| Crystal | Symmetry | Case | Functional | Remark | Result | measured |
|---|---|---|---|---|---|---|
| Ta3Co3Cu4 | No. 156 | - | DFT (LDA) | - | electronic DOS in a window of about ±0.2 eV centered on the Fermi energy 1.009 states/eV per atom; near-E_F spin polarization -41.03 %; maximum local spin moment 1.586 μ_B | - |
| ZrTi3Si3Ge | Pm | - | SG4 | - | electronic DOS in a window of about ±0.2 eV centered on the Fermi energy 0.369 states/eV per atom | - |
| Ni7GaAs2 | No. 139 | (001) biaxial strain, ε = -1% | DFT-r2SCAN | - | electronic DOS in a window of about ±0.2 eV centered on the Fermi energy 0.417 states/eV per atom; strain-induced change in total energy 1.456 meV/atom; average in-plane stress (tensile positive) -1.813 GPa | - |
| Hf5Si2N3 | No. 166 | - | N12 | - | electronic DOS in a window of about ±0.2 eV centered on the Fermi energy 0.311 states/eV per atom | - |
| Ni3SbI3 | No. 6 | - | optB88-vdW | - | electronic DOS in a window of about ±0.2 eV centered on the Fermi energy 1.019 states/eV per atom | - |
| Sc3Au2Hg | No. 123 | - | vdW-DF-cx | - | electronic DOS in a window of about ±0.2 eV centered on the Fermi energy 0.791 states/eV per atom | - |
| ZrSeTe | No. 156 | (0001) biaxial strain, ε = +1.2% | r²SCAN+rVV10 | - | electronic DOS in a window of about ±0.2 eV centered on the Fermi energy 0.179 states/eV per atom; strain-induced change in total energy 2.043 meV/atom; average in-plane stress (tensile positive) 1.077 GPa | - |
| RuCuAl2 | P4/mmm | - | HSEsol | - | electronic DOS in a window of about ±0.2 eV centered on the Fermi energy 0.200 states/eV per atom; average band velocity magnitude at E_F 9.852 10⁵ m/s | - |
| A15 V3Au | No. 223 | (111) biaxial strain, ε = +1.5% | HSE12 | - | electronic DOS in a window of about ±0.2 eV centered on the Fermi energy 0.391 states/eV per atom | - |
| TiMo5NiPt | No. 25 | - | DFT-HSE06 | - | electronic DOS in a window of about ±0.2 eV centered on the Fermi energy 0.736 states/eV per atom | - |
| BaTiP2 | R-3m | - | OFR2 | - | electronic DOS in a window of about ±0.2 eV centered on the Fermi energy 0.243 states/eV per atom; average band velocity magnitude at E_F 4.877 10⁵ m/s | - |
| B20 MnSi | P213 | +0.5% uniaxial strain along [001] | EV93 | - | electronic DOS in a window of about ±0.2 eV centered on the Fermi energy 0.522 states/eV per atom; near-E_F spin polarization -68.09 %; maximum local spin moment 1.073 μ_B | unstrained MnSi (cubic B20, P213): ordered moment 0.4 μB (for Mn, helimagnetic ordered state) |
| CoNi2Zn | No. 123 | - | DFT-r2SCAN | - | electronic DOS in a window of about ±0.2 eV centered on the Fermi energy 0.658 states/eV per atom; average band velocity magnitude at E_F 3.742 10⁵ m/s; near-E_F spin polarization -56.90 %; maximum local spin moment 2.020 μ_B | - |
| Pd2GeSi | No. 4 | keeping the Ni2GeSi lattice | vdW-DF | doubtful: it relaxed to a cell whose proportions differ from the given one's by over 8% | electronic DOS in a window of about ±0.2 eV centered on the Fermi energy 0.304 states/eV per atom | - |
| BaMgCu | No. 129 | - | DFT-PBEsol | - | electronic DOS in a window of about ±0.2 eV centered on the Fermi energy 0.755 states/eV per atom; Voigt–Reuss–Hill shear modulus 10.96 GPa; Hill Young's modulus E_H 27.73 GPa; elastic stiffness c11 41.76 GPa; elastic stiffness c12 17.37 GPa; elastic stiffness c13 14.55 GPa | - |
| URuGa5 | No. 123 | - | v2-sregTM | not the ground state; doubtful: the run may have ended in a false, metastable or unconverged electronic or spin state | electronic DOS in a window of about ±0.2 eV centered on the Fermi energy 0.747 states/eV per atom; near-E_F spin polarization 27.15 %; maximum local spin moment 1.806 μ_B | - |
| LaNiO2 | P4/mmm | - | DFT-HSE06 | - | electronic DOS in a window of about ±0.2 eV centered on the Fermi energy 0.061 states/eV per atom; near-E_F spin polarization 71.94 % | - |
| orthorhombic SrCuO2 | - | [001], [100] shear strain component = +1.12% | DFT-r2SCAN | - | electronic DOS in a window of about ±0.2 eV centered on the Fermi energy 0.169 states/eV per atom; strain-induced change in total energy 0.208 meV/atom; shear stress 0.404 GPa | - |
| LaNiAs2 | No. 129 | +2% biaxial strain in (001), no Poisson relaxation | SCAN+rVV10 | - | electronic DOS in a window of about ±0.2 eV centered on the Fermi energy 0.689 states/eV per atom | - |
| TiZrCr | Imma | - | DFT-PBEsol | - | electronic DOS in a window of about ±0.2 eV centered on the Fermi energy 1.407 states/eV per atom | - |
| VRuCoAl | No. 99 | keeping the VRuCoGa lattice | DFT (LDA) | - | electronic DOS in a window of about ±0.2 eV centered on the Fermi energy 1.078 states/eV per atom; average band velocity magnitude at E_F 1.837 10⁵ m/s; maximum local spin moment 0.000 μ_B | - |
| LaPd | P63/mmc | - | DFT-PBEsol | - | electronic DOS in a window of about ±0.2 eV centered on the Fermi energy 0.688 states/eV per atom; average band velocity magnitude at E_F 4.499 10⁵ m/s | - |
| Cu3Ge | No. 194 | - | DFT (LDA) | - | electronic DOS in a window of about ±0.2 eV centered on the Fermi energy 0.263 states/eV per atom | - |
| V3B4 | No. 71 | +3% uniaxial strain parallel to [001] | DFT (LDA) | - | electronic DOS in a window of about ±0.2 eV centered on the Fermi energy 0.429 states/eV per atom | - |